First-principles data

Mn3FeAl6 in No. 38 by DFT-PBEsol → mean nearest-neighbour (NN) distance of manganese for a coordination number of 8 2.504 angstrom